DFT results

We ran r2SCAN on r2SCAN+rVV10 geometries on the adsorbed product of the step Hf(NMe2)3* → Hf(NMe2)2* + NMe2* (earlier: Hf(NMe2)4 dissociates at its bond to NMe2) on clean m-HfO$_2$($\bar{1}$11) (adsorbate coverage of 0.76 per nm²) (remark: the product may have lower forms) and found that its adsorbate-induced VL shift vs. the surface before adsorption is -0.54 eV.

When intact adsorbed iPrOH on (0001) surface of α-quartz (SiO$_2$) with 9.7 geminal silanol groups per nm² (adsorbate coverage of 0.70 per nm²) is calculated with r2SCAN on r2SCAN+rVV10 geometries, the adsorbate-induced VL shift vs. the surface before adsorption is -0.21 eV.

We ran r2SCAN on r2SCAN+rVV10 geometries on intact adsorbed hexafluoroacetylacetone (enol) on fluorinated ZnO(10$\bar{1}$0) (wurtzite) with F at 11.9 per nm² (adsorbate coverage of 0.75 per nm²) (remark: the surface is metastable, as it has a lower form; at best metastable, as a reacted form is lower; a bond of the surface opens) and found that its adsorbate-induced VL shift vs. the surface before adsorption is -0.86 eV.

When intact adsorbed N2 on clean β-Si$_3$N$_4$(0001) slab (adsorbate coverage of 0.67 per nm²) is calculated with r2SCAN on r2SCAN+rVV10 geometries (remark: the surface is metastable, as it has a lower form), the adsorbate-induced VL shift vs. the surface before adsorption is -0.34 eV.

We ran r2SCAN on r2SCAN+rVV10 geometries on reacted acetic acid (split into C2H3O2 (on C) and H (on C)) on bare diamond(100), with symmetric dimers (2×1) (coverage 0.99 per nm²) (remark: other products may be lower) and found that its adsorbate-induced VL shift vs. the surface before adsorption is -0.32 eV.

When intact adsorbed ClF3 on ZrO$_2$($\bar{1}$11) (monoclinic, hydroxylated, bridging OH at 4.5 nm⁻²) (adsorbate coverage of 0.75 per nm²) is calculated with r2SCAN on r2SCAN+rVV10 geometries (remark: at best metastable, as a reacted form is lower), the adsorbate-induced VL shift vs. the surface before adsorption is 0.72 eV.

We ran r2SCAN on r2SCAN+rVV10 geometries on intact adsorbed RuO4 on chlorinated rutile TiO2(110), with 2.6 terminal Cl and 2.6 bridging Cl per nm² (coverage 0.87 per nm²) and found that its adsorbate-induced VL shift vs. the surface before adsorption is -0.40 eV.

When intact adsorbed SiMe2(NMe2)2 on bare bixbyite In2O3(111) (coverage 0.56 per nm²) is calculated with r2SCAN on r2SCAN+rVV10 geometries, the adsorbate-induced VL shift vs. the surface before adsorption is -0.90 eV.